Compound	Space group	Case	Functional	Remark	Result
HfZrO4	Pc	Al on Zr's site next to Ti on Hf's site, polar orthorhombic phase, Hf and Zr in alternate (001) planes, charge -1, atom: Ti with 7 O at 1.89 to 2.62 Å, part of the defect	PBEsol ΔSCF on r²SCAN geometries	such values missed their lab check, which had only other elements	Ti 2p binding energy minus that of titanium substituting for hafnium in charge state 0 -0.37 eV
bixbyite indium sesquioxide	Ia-3, #206	nearest-neighbor $\mathrm{Ti_{In}}$–$\mathrm{C_{O}}$ pair, charge +1, on the In site with 6 O at 2.13 to 2.23 Å, atom: Ti with 1 C at 1.94 Å and 5 O at 2.00 to 2.10 Å, part of the defect	HSE06 ΔSCF on r²SCAN geometries	such values missed their lab check, which had only other elements; less sure, as charge may have moved towards the hole	Ti 2p binding energy minus that of titanium substituting for indium in charge state +1 -1.99 eV